Rh_W at the (112) CTB in tungsten (Im-3m) was studied in RPBE on r2SCAN geometries (remark: not checked against measurements), where its segregation energy at the site closest to the fault plane (negative = bound) equals -0.538 eV and its ΔE_seg (most favorable site near the fault, negative = segregation favored) equals -0.700 eV. Within r2SCAN+rVV10//rev-vdW-DF2, the surface reaction Ta(CH3O)2(NH)(ads) → Ta(CH3OH)(CH3O)N(ads) on N-terminated ε-TaN(10-11) (remark: this method puts whole depositions too far uphill) is found to have a surface reaction energy ΔE, each adsorbate in its own cell of 1.37 eV. Within r2SCAN+rVV10, wurtzite Al0.67Sc0.33N in which Ti replaces 4.17% of the cations and C replaces 4.17% of the anions (zero stress, one Al30Sc16Ti2C2N46 SQS supercell, best unconstrained minimum-energy path found for switching 48 f.u.) is found to have a V‡ per cation site of 22.04 Å^3, a c/a at the transition state of 1.255 and a calculated bandgap (at the transition state) of 1.4 eV. Within r²SCAN, a Zn atom (neighbours O at 1.91, 1.91, 1.93 and 2.13 Å; nearest metal Zn at 2.71 Å) in a-InGaZnO (In:Ga:Zn = 1:1:4) (defect-free quenched configuration #4) (remark: not checked against measurements; a learned potential made the glass) is found to have an initial-state contribution to the Zn 1s binding energy shift from the average over Zn atoms in the defect-free film of 0.07 eV. Within ωB97M-V//ωB97X-D3(BJ), the gas-phase dissociation GeF4(PMe3)⁺ (in loosely held pieces) → GeF4 + PMe3⁺ (remark: not checked against measurements) is found to have a dissociation energy at 0 K of 0.16 eV. A C atom (bonded to 2 H, C and Zn, and to Al of the surface; C-C 1.54 Å, C-Zn 2.02 Å, C-surface Al 2.31 Å) of intact adsorbed ZnEt2 on clean (0001)-oriented α-Al2O3 surface (0.73 nm⁻² coverage) was studied in HSE06 ΔSCF on r2SCAN+rVV10 geometries (remark: its lab check passed, but had no case like this; at best metastable, as a reacted form is lower), where its C 1s BE (vs. E_vac of the adsorbate-free surface, one-point calibration to experiment) equals 290.09 eV. The vacancy-hydrogen pair (V_O–H_i) in zircon-type hafnium silicate (lowest-energy configuration for each charge state) was studied in HSE06 (remark: not checked against measurements), where its P_min (q = -1, EF at VBM), lowest principal value of the elastic dipole tensor Pij (P > 0 for expansion) equals -8.6 eV, its middle principal elastic dipole moment at charge -1, Fermi level at VBM (sign convention: positive expands the crystal) equals -0.9 eV and its maximum principal elastic dipole, charge -1, EF − E_VBM = 0 (positive for expansion) equals 5.8 eV. YOsB4 (Pbam) (r2SCAN-relaxed structure, c < a < b) was studied in PBEsol + Boltzmann transport with a constant relaxation time (remark: the same calculation in r2SCAN missed its lab check on Hall coefficients for a constant mean free path), where its ordinary RH (B ∥ a, B → 0, 295 K) equals -5.20 ×10⁻¹⁰ m³/C, its ordinary low-field Hall coefficient RH for B ∥ b at 295 K (negative for electrons) equals -5.76 ×10⁻¹⁰ m³/C, its 295 K low-field ordinary Hall coefficient (B along c, electrons negative, holes positive) equals -14.4 ×10⁻¹⁰ m³/C and its ordinary Hall effect (OHE) coefficient averaged over orientations at 295 K (weak field, negative for electrons) equals -8.45 ×10⁻¹⁰ m³/C.